Formula & Symmetry & System & Method & Remark & Result \\
\hline
Au$_{2}$NaSi & #62 & (3 0 1) surface & r2SCAN & - & surface energy γ 0.62 J m⁻² \\
Mo$_{3}$Se$_{4}$ & #148 & - & r2SCAN & - & shear elastic modulus 21 GPa; elastic modulus 51 GPa \\
HgCu$_{2}$GeSeS$_{3}$ & #31 & - & r2SCAN & - & average volume per atom 20.7 Å^3/atom \\
disodium cyanamide & #12 & - & r2SCAN & - & density ρ 2.25 g/cm³; energy above the convex hull of competing phases -163 meV per atom; cohesive energy (E$_{coh}$) 4.46 eV/atom \\
Mn$_{2}$Sb$_{3}$O$_{6}$Br & #13 & - & r²SCAN+U+rVV10 & - & K$_{0}$ 33 GPa \\
Al$_{2}$Ca$_{5}$Sb$_{6}$ & #55 & (1 2 0) surface & r²SCAN+rVV10 & - & surface energy γ 0.80 J m⁻² \\
sodium peroxide & #189 & - & r2SCAN & - & calculated energy band gap 2.49 eV \\
strontium orthoborate & #167 & - & HSE06 with spin-orbit coupling where it matters, over all directions & - & electron effective mass m* 0.47 m_0 \\
Ir$_{3}$Ba$_{2}$O$_{8}$ & #12 & - & HSE06 & - & calculated direct band gap 0.46 eV \\
Rb$_{2}$Ge$_{2}$O$_{5}$ & #15 & - & HSE06 & - & average volume per atom 18.8 Å^3/atom \\
WYN$_{2}$ & #194 & - & r2SCAN & the magnetic order is undecided & largest site-resolved magnetic moment 0.17 μB; spontaneous magnetization 0.15 T; absolute spin polarisation at the Fermi level 6 % \\
Ca2Cd2P3 & C2/m & - & r2SCAN & - & formation enthalpy -0.85 eV/atom \\